Calculated properties

- wurtzite GaN [P63mc], Mn on Ga's site, charge 0, spin 2, about C3v symmetry, nucleus: Ga with 4 N at 1.93 to 1.96 Å, 3.19 Å from the atom with the most spin, mean of 6 alike: r2SCAN on HSE06 geometries (remark: the sign means little, as η is near 1) e²qQ/h for ⁶⁹Ga 4.36 MHz
- Sn at the Σ7 (21-30)[0001] symmetric tilt grain boundary in hcp Ru, 1.64 solute atoms per nm²: DFT (PBEsol) (remark: the same calculation in r2SCAN missed its lab check) ΔE_seg of the lowest-energy segregation site vs. the most stable bulk Ru site (negative = favourable) -1.64 eV
- alpha-cristobalite SiO2 (101) surface carrying 4.9 × 10¹⁴ NH2/cm², band of the scissor of NH2 bonded to Hf and Si (mixed with the scissor of NH2 bonded to Si; 2 modes per cell) at the reacting site after the step N-H* + HfCl4 → N-HfCl3* + HCl, 1.6 nm² cell: rev-vdW-DF2 (remark: not checked against measurements; one of several forms of this termination; the product may have lower forms) surface-normal component of the infrared intensity per cell 9.0 km/mol
- O diffusion along the Σ9 (114)[1-10] symmetric tilt grain boundary in bcc Mo: RPBE (remark: the same calculation in r2SCAN missed its lab check) activation energy for migration of interstitial O along [1-10] 0.80 eV, activation energy for migration of interstitial O along [22-1] 2.18 eV
- isolated neutral Ne–Zr atom pair, lowest electronic state found, classical scattering by the repulsive part of the potential, by centre-of-mass energy: scalar-relativistic ωB97M-V (remark: not checked against measurements) elastic momentum-transfer cross section Qm at 100 eV 3.09 Å², elastic momentum-transfer cross section Qm at 300 eV 1.77 Å², elastic momentum-transfer cross section Qm at 1000 eV 0.896 Å², elastic momentum-transfer cross section Qm at 3000 eV 0.407 Å²
- Si4O5N2 on (001) silicon, Si dangling bond (backed by three Si, a centre of the Pb family) near the interface, 0.9 Å into the Si from interface 1, total charge 0, reaction: Si• + H2 → Si-H + H: LC-ωPBE (remark: one path at one site in one model; the released atom ends up bonded, not free; the reactants have a lower arrangement; the same calculation in HSE06 missed its lab check) barrier for the forward reaction 0.52 eV, reaction energy, ΔE -0.04 eV
- antipolar o-ZrO2 (100) film (Pbca, freestanding, 6 cation layers thick), indexed on a 10.1 × 5.3 × 5.1 Å cell, with 1 × (O replaced by NH) on each face per 27 Å² cell: r2SCAN+rVV10 (remark: not checked against measurements) surface stress fxx (x along the 5.08 Å cell edge, tensile > 0) 2.68 N/m, surface stress component perpendicular to the 5.08 Å axis (positive in tension) 3.67 N/m, absolute value of the shear surface stress τxy with x parallel to the 5.08 Å lattice vector 3.77 N/m
- gas-phase dissociation HfCpBr3 → HfBr3 + Cp: B2GP-PLYP-D3(BJ)//ωB97X-D3(BJ) (remark: not checked against measurements) energy required to break the bond at T = 0 K 4.75 eV
- amorphous In-Ga-Zn-O (In:Ga:Zn = 4:2:3), O atom (bonded to 2 Ga and 2 Zn; 3.98 Å from the defect) at interstitial H (charge -1; as a hydroxyl; nearest metals Zn at 2.4 Å, Zn at 2.6 Å, Ga at 2.7 Å, In at 2.8 Å and In at 2.8 Å): HSE06 on r2SCAN geometries (remark: such values missed their lab check; a learned potential made the glass; metals trap two of the electrons, and in HSE06 such forms are almost never as stable as charge +1) oxygen-17 quadrupolar coupling C_Q -2.93 MHz
- CuAl [C2/m], (001) surface, outer planes as cut: Cu/Cu/Al/Al at depths of 0.0/0.1/1.3/1.5 Å, axes: 12.1 × 4.1 × 6.9 Å: RPBE//rev-vdW-DF2 (remark: not checked against measurements) electron work function 4.24 eV
- La_Hf–V_O pair at the 180° domain wall lying in the (010) plane of the polar o-phase (Pca2₁) of HfO2, with the tetragonal pattern reversed and the polar layers in register, which is locally Pbca, charge +1, defect at (0, 0, 0) and (0.25, -0.25, -0.25) of the non-polar parent's cell, 3-fold O site, one defect per 53 Å² of wall, wall moving with oxygen crossing the cation plane: r2SCAN on r2SCAN+rVV10 geometries (remark: not checked against measurements) pristine-wall migration barrier for the same area of wall 0.856 eV
- gaseous Sc(SH), name: (sulfanyl)scandium: ωB97M-V//ωB97X-D3(BJ) (remark: not checked against measurements) vertical electron detachment energy of the anion 1.19 eV